gaseous PS2, name: phosphorus disulfide by ωB97M-V//ωB97X-D3(BJ) (remark: spin-contaminated) -> S 3p share of the orbital emptied by vertical ionization 66 %, P 3p share of the orbital emptied by vertical ionization 16 %, P 3s share of the orbital emptied by vertical ionization 12 %, share of the orbital emptied by vertical ionization that lies outside the free atoms' occupied shells 5 %, root-mean-square radius of the orbital emptied by vertical ionization 1.9 Å
gaseous Et2S2, name: diethyl disulfide by ωB97M-V//ωB97X-D3(BJ) -> S 3p share of the orbital emptied by vertical ionization 85 %, C 2p share of the orbital emptied by vertical ionization 8 %, root-mean-square radius of the orbital emptied by vertical ionization 1.8 Å
gaseous BMe2(StBu), name: (tert-butanethiolato)dimethylborane by ωB97M-V//ωB97X-D3(BJ) -> S 3p share of the orbital emptied by vertical ionization 78 %, B 2p share of the orbital emptied by vertical ionization 10 %, C 2p share of the orbital emptied by vertical ionization 6 %, H 1s share of the orbital emptied by vertical ionization 4 %, root-mean-square radius of the orbital emptied by vertical ionization 1.6 Å
gaseous SH(OMe), name: hydrido(methoxo)sulfur by ωB97M-V//ωB97X-D3(BJ) -> S 3p share of the orbital emptied by vertical ionization 84 %, O 2p share of the orbital emptied by vertical ionization 11 %, root-mean-square radius of the orbital emptied by vertical ionization 1.4 Å
gaseous ZnMe(SH), name: methyl(sulfanyl)zinc by ωB97M-V//ωB97X-D3(BJ) -> S 3p share of the orbital emptied by vertical ionization 97 %, root-mean-square radius of the orbital emptied by vertical ionization 1.4 Å
gaseous Ga(SMe)3, name: tris(methanethiolato)gallium by ωB97M-V//ωB97X-D3(BJ) -> S 3p share of the orbital emptied by vertical ionization 92 %, H 1s share of the orbital emptied by vertical ionization 5 %, root-mean-square radius of the orbital emptied by vertical ionization 2.0 Å
gaseous SnH3(SMe), name: trihydrido(methanethiolato)tin by ωB97M-V//ωB97X-D3(BJ) -> S 3p share of the orbital emptied by vertical ionization 88 %, H 1s share of the orbital emptied by vertical ionization 11 %, root-mean-square radius of the orbital emptied by vertical ionization 1.6 Å
gaseous Hf(SMe)4, name: tetrakis(methanethiolato)hafnium by ωB97M-V//ωB97X-D3(BJ) -> S 3p share of the orbital emptied by vertical ionization 89 %, H 1s share of the orbital emptied by vertical ionization 5 %, root-mean-square radius of the orbital emptied by vertical ionization 2.4 Å
gaseous MgCl(SH), name: chloro(sulfanyl)magnesium by ωB97M-V//ωB97X-D3(BJ) -> S 3p share of the orbital emptied by vertical ionization 98 %, root-mean-square radius of the orbital emptied by vertical ionization 1.3 Å
gaseous ReS3, name: rhenium trisulfide by ωB97M-V//ωB97X-D3(BJ) (remark: spin-contaminated) -> S 3p share of the orbital emptied by vertical ionization 99 %, root-mean-square radius of the orbital emptied by vertical ionization 2.4 Å
gaseous BeS, name: beryllium monosulfide by ωB97M-V//ωB97X-D3(BJ) -> S 3p share of the orbital emptied by vertical ionization 91 %, share of the orbital emptied by vertical ionization that lies outside the free atoms' occupied shells 9 %, root-mean-square radius of the orbital emptied by vertical ionization 1.4 Å
gaseous Y(SH)3, name: tris(sulfanyl)yttrium by ωB97M-V//ωB97X-D3(BJ) -> S 3p share of the orbital emptied by vertical ionization 98 %, root-mean-square radius of the orbital emptied by vertical ionization 2.7 Å
gaseous nBuSH, name: 1-butanethiol by ωB97M-V//ωB97X-D3(BJ) -> S 3p share of the orbital emptied by vertical ionization 89 %, C 2p share of the orbital emptied by vertical ionization 6 %, root-mean-square radius of the orbital emptied by vertical ionization 1.5 Å
gaseous MeSH, name: methanethiol by ωB97M-V//ωB97X-D3(BJ) -> S 3p share of the orbital emptied by vertical ionization 92 %, H 1s share of the orbital emptied by vertical ionization 6 %, root-mean-square radius of the orbital emptied by vertical ionization 1.4 Å
gaseous MgCl(SMe), name: chloro(methanethiolato)magnesium by ωB97M-V//ωB97X-D3(BJ) -> S 3p share of the orbital emptied by vertical ionization 92 %, H 1s share of the orbital emptied by vertical ionization 5 %, root-mean-square radius of the orbital emptied by vertical ionization 1.4 Å
gaseous BCl2(StBu), name: (tert-butanethiolato)dichloroborane by ωB97M-V//ωB97X-D3(BJ) -> S 3p share of the orbital emptied by vertical ionization 75 %, Cl 3p share of the orbital emptied by vertical ionization 12 %, B 2p share of the orbital emptied by vertical ionization 5 %, C 2p share of the orbital emptied by vertical ionization 4 %, root-mean-square radius of the orbital emptied by vertical ionization 1.7 Å
gaseous GaMe2(SMe), name: (methanethiolato)dimethylgallium by ωB97M-V//ωB97X-D3(BJ) -> S 3p share of the orbital emptied by vertical ionization 85 %, Ga 4p share of the orbital emptied by vertical ionization 6 %, H 1s share of the orbital emptied by vertical ionization 6 %, root-mean-square radius of the orbital emptied by vertical ionization 1.5 Å
gaseous SO(OH), name: hydroxooxosulfur by ωB97M-V//ωB97X-D3(BJ) -> S 3p share of the orbital emptied by vertical ionization 56 %, O 2p share of the orbital emptied by vertical ionization 42 %, root-mean-square radius of the orbital emptied by vertical ionization 1.4 Å
gaseous SiF3(SH), name: trifluoro(sulfanyl)silane by ωB97M-V//ωB97X-D3(BJ) -> S 3p share of the orbital emptied by vertical ionization 92 %, root-mean-square radius of the orbital emptied by vertical ionization 1.3 Å